PBEsol gives Hf2WN3 (hafnium tungsten nitride) (I4/mmm) an elastic constant C33 of 622.5 GPa, an elastic constant C44 of 50.13 GPa, a Drude plasma energy (mean over directions) of 7.598 eV, a Drude plasma energy (in the basal plane) of 8.889 eV, a Drude plasma energy (along c) of 3.891 eV and a resistivity times mean free path, ρλ (mean over directions) of 6.690 10⁻¹⁶ Ω m².
HSE06 predicts that HfZr3Au2 intermetallic (P4mm) has an elastic constant C33 of 173.9 GPa, an elastic constant C44 of 76.42 GPa, a Poisson's ratio (Hill average) of 0.307, a longitudinal speed of sound in a polycrystal of 4.303 km/s, a transverse speed of sound in a polycrystal of 2.271 km/s and an elastic Debye temperature of 274.1 K.
HSE06 predicts that Ca2Pt3Zn (R-3m) has an elastic constant C33 of 195.3 GPa, an elastic constant C44 of 36.08 GPa, a Poisson's ratio (Hill average) of 0.304, a longitudinal speed of sound in a polycrystal of 4.136 km/s, a transverse speed of sound in a polycrystal of 2.195 km/s and an elastic Debye temperature of 275.8 K.
PBEsol gives Sc2SrSnO6 (scandium strontium tin oxide) (R3) an elastic constant C33 of 205.9 GPa, an elastic constant C44 of 61.77 GPa, a Poisson's ratio (Hill average) of 0.306, a longitudinal speed of sound in a polycrystal of 6.798 km/s, a transverse speed of sound in a polycrystal of 3.592 km/s and an elastic Debye temperature of 511.5 K.
PBEsol predicts that Ta2V3Fe intermetallic (R-3m) has an elastic constant C33 of 360.2 GPa, an elastic constant C44 of 98.71 GPa, a Poisson's ratio (Hill average) of 0.324, a longitudinal speed of sound in a polycrystal of 5.614 km/s, a transverse speed of sound in a polycrystal of 2.867 km/s and an elastic Debye temperature of 396.3 K.
HSE06 gives In4NPAs2 (R3m) an elastic constant C33 of 138.9 GPa, an elastic constant C44 of 27.73 GPa, a Poisson's ratio (Hill average) of 0.319, a Vickers hardness (empirical estimate) of 4.341 GPa, a longitudinal speed of sound in a polycrystal of 4.398 km/s and a transverse speed of sound in a polycrystal of 2.268 km/s.
PBEsol gives Ta2V2C3 (tantalum vanadium carbide) (R3m) an elastic constant C33 of 476.3 GPa, an elastic constant C44 of 68.88 GPa, a Poisson's ratio (Hill average) of 0.319, a longitudinal speed of sound in a polycrystal of 6.305 km/s, a transverse speed of sound in a polycrystal of 3.250 km/s and an elastic Debye temperature of 488.5 K.
PBEsol predicts that ScZr4TiSi4 (scandium zirconium titanium silicide) (P4/m) has an elastic constant C33 of 200.4 GPa, an elastic constant C44 of 117.9 GPa, a Poisson's ratio (Hill average) of 0.230, a longitudinal speed of sound in a polycrystal of 6.934 km/s, a transverse speed of sound in a polycrystal of 4.106 km/s and an elastic Debye temperature of 519.0 K.